According to r2SCAN+U, InNiAg2F7 weberite has an electron density-of-states effective mass of 0.50 m_e, an effective conduction band density of states (300 K) of 8.9e+18 cm⁻³, a splitting between the lowest CB and the next like-spin CB of 2.43 eV, an effective mass of holes of 32 m_e, a mh* (DOS) of 26 m_e and a Nv at room temperature of 3.3e+21 cm⁻³. At the r2SCAN+rVV10 level, Fr5Br4F [#79] shows a principal component of the electric field gradient at the bromine site of -1.47 ×10²¹ V/m², a Br-site field-gradient asymmetry parameter of 0.66, an absolute value of eQV_zz/h at the bromine nucleus of 11.0 MHz, a highest ν_NQR(Br) of 5.88 MHz, a principal component of the electric field gradient at the fluorine site of 0.088 ×10²¹ V/m² and a F-site field-gradient asymmetry parameter of 0.00.